BeCd₄Se₂Te₃(010) surface (No. 8), 6.5 Å film by r²SCAN => electron affinity 3.69 eV
Nb₂GeS(010) surface (No. 44), 6.9 Å film by GGA-PBE (remark: doubtful: it includes the strain energy of another functional's geometry) => surface energy 2.10 J/m2
AlSb (F-43m), (110) surface, 8.7 Å film by vdW-DF-C09 => electron affinity 3.99 eV; vs measured: electron affinity = 3.65 eV (single crystal, (110) face, photoelectric threshold minus gap)
Ti₃Co₂NiSi₃ (No. 38) by MACE-MPA-0 (machine-learned potential) => lowest optical phonon at the zone centre (negative if imaginary) 117.9 cm⁻¹
La₄BiSb (No. 107), neutral antimony vacancy, 30-atom cell, from the pure elements by GGA-PBE => defect formation energy 4.15 eV
PtNiAl₂(100) surface (No. 139), 10.4 Å film by SevenNet-0 (machine-learned potential) => surface energy 1.01 J/m2
Sn₂SiGeO₈ (No. 6) by r²SCAN (remark: doubtful: it includes the strain energy of another functional's geometry) => energy of formation -2.04 eV/atom
Sc₂In₂AlN₅(010) surface (No. 44), 9.1 Å film by GGA-PBEsol => calculated smallest direct gap 1.140 eV